Simulation summary

Q: What does TASK give for model 2 of the a-SiO2/a-InGaZnO4 interface with a nearby O vacancy and added N (within non-crystalline InGaZnO4, 1.2 Å from interface no. 1) (remark: one site in one model; shallow levels aren't counted)?
A: The equilibrium charge state for EF = E_VBM of a-InGaZnO4 is 3 e and the stable defect charge for the Fermi level at the bottom of the conduction band of amorphous InGaZnO4 is -1 e.

Task: estimate the TASK result for V_O + 2 H near the a-Al2O3/a-InGaZnO4 interface (within non-crystalline Al2O3, 1.4 Å from interface no. 2) (remark: one site in one model; shallow levels aren't counted; the passivant doesn't stay bonded at the defect; includes a wider rearrangement of the stack).
Answer: equilibrium charge state for EF = E_VBM of a-InGaZnO4 4 e and stable defect charge for the Fermi level at the bottom of the conduction band of amorphous InGaZnO4 2 e